Crystal, Symmetry, System, Theory, Remark, Result
ordered Ta₀.₅Nb₀.₅, -, "slab model of the (100) surface, parent-cubic {100} orientation, thickness of about 10 Å, with replacement of the outermost niobium by titanium", PBEsol, -, density of states within about 0.2 eV of the Fermi level 0.965 states/eV per atom
Ge₂SiC, P3m1, -, PBE+D3(BJ), doubtful: it includes the strain energy of another functional's geometry, energy of formation 0.5 eV per atom
YScInN₃, -, "slab model of the (010) surface, approximately 7 Å thick, indexed in the ordered unit cell, with Lu on the outermost Y sites", HSE06, -, calculated smallest direct gap 2.453 eV
Fe₄Ni(010) slab, Fmmm, thickness t = 3.9 Å, PBEsol, -, work function 4.9 eV
LaYAl₂O₆, R32, "Zr on the Y site, substituted fraction x = 1/4", PBE, -, substitution energy 3.4 eV
CaMgS₂(101̄0) slab, R3̄m, thickness t = 6.7 Å, PBE+D3, doubtful: it includes the strain energy of another functional's geometry, surface energy 1.1 J/m²
In3PAsSb, Cm, "(010) surface, 4.4 Å film", r2SCAN, -, ionization potential 5.3 eV
MgSn₃O₄, Amm2, "two-dimensional (2D) nanosheet, number of layers: 2", PBEsol+D3, -, cleavage energy 0.7 J/m²